Computed values

Ti$_{2}$GaN (R-3m) / PET-OMAD-S (machine-learned potential) / volume: 12.7 Å³/atom
AlMo$_{7}$ (P4/mmm) / AM05 / volume: 15.1 Å³/atom